First-principles data

When an atomically thin sheet of Bi$_2$BrICl$_4$ is calculated with PBE+D3(BJ) (remark: doubtful: it includes the strain energy of another functional's geometry), the energy of mixing from Bi2BrI5 and Bi2BrCl5 as such sheets is 2.510 meV/atom.
We ran WC on a neutral Ti vacancy defect (v$_{Ti}$) in TiReSi [P$\bar{6}$2m] (27-atom supercell, referenced to the pure elements) (remark: doubtful: it includes the strain energy of another functional's geometry) and found that its formation energy is 4.9 eV.